Computed values

At the DFT-r2SCAN level, a neutral Li interstitial in LiC [Immm] (32-atom cell, Li-rich) shows an energy of formation of 0.54 eV. According to DFT-r2SCAN, a neutral Si-on-Ti antisite in C49 titanium disilicide (30-atom cell, Si-rich) has an energy of formation of 3.31 eV. According to DFT-r2SCAN, a neutral vacancy on the Na sublattice (site 4 of 7) in Al3Na7O8 [P-1] (36-atom cell, from the pure elements) has an energy of formation of 3.98 eV. According to PBE+D3(BJ), a neutral vacancy on the Al sublattice (site 6 of 6) in Al6Se5S [Cm] (36-atom cell, from the pure elements) has an energy of formation of 2.39 eV. At the optB88-vdW level, a neutral S vacancy in NbMoSSe3 [P3m1] (24-atom cell, from the pure elements) (remark: doubtful: it includes the strain energy of another functional's geometry) shows an energy of formation of 3.45 eV. At the MACE-MPA-0 (machine-learned potential) level, a neutral vacancy on the Ti sublattice in TaNb2TiSi4 [Pmm2] (32-atom cell, from the pure elements) (remark: doubtful: it relaxed to a cell whose proportions differ from the given one's by over 8%) shows an energy of formation of 1.74 eV. According to PET-MAD-S 1.6 (machine-learned potential), a neutral vacancy on the N sublattice in ε-dititanium nitride [P4_2/mnm] (24-atom cell, Ti-rich) has an energy of formation of 0.35 eV. According to DFT-r2SCAN, a neutral Al vacancy in AlF3 [Pm-3m] (32-atom cell, Al-rich) has an energy of formation of 19.73 eV. According to MACE-MPA-0 (machine-learned potential), a neutral Zr-on-Ti antisite (site 4 of 6) in Ti3Zr2 [Cm] (30-atom cell, Ti-rich) has an energy of formation of -0.06 eV. At the DFT-r2SCAN level, a neutral Y interstitial in YScSiO5 [C2] (32-atom cell, from the pure elements) shows an energy of formation of 4.40 eV. At the AM05 level, a neutral vacancy on the O sublattice (4-fold site) in ferroelectric orthorhombic hafnium(IV) oxide (24-atom cell, O-rich) (remark: doubtful: it includes the strain energy of another functional's geometry) shows an energy of formation of 6.35 eV. According to PET-OMat-S (machine-learned potential), a neutral vacancy on the Sr sublattice in TiMg4Sr [P-6m2] (36-atom cell, from the pure elements) has an energy of formation of 1.71 eV. According to DFT-PBEsol, a neutral interstitial Li atom in columbite titanium(IV) oxide (24-atom cell, O-rich) has an energy of formation of -0.98 eV. At the PET-OMat-S (machine-learned potential) level, a neutral vacancy on the Sn sublattice (site 2 of 2) in SnSSe [R3m] (24-atom cell, from the pure elements) shows an energy of formation of 4.99 eV. According to DFT-PBEsol, a neutral vacancy on the In sublattice (site 2 of 2) in GaIn2ScO6 [R3] (40-atom cell, from the pure elements) has an energy of formation of 7.94 eV. According to DFT-r2SCAN, a neutral N interstitial in Ni2B [I4/mcm] (24-atom cell, Ni-rich) (remark: doubtful: it includes the strain energy of another functional's geometry) has an energy of formation of 1.64 eV.